Computed values

With r²SCAN with HSE06 band edges, we obtain for O on As's site in PtAs2 (Pa-3) (in the growth that favours it most) (remark: further charges may be stable) a formation energy with Fermi level at valence band top (charge +1) of 1.02 eV and a formation energy with Fermi level at valence band top (charge 0) of 1.62 eV.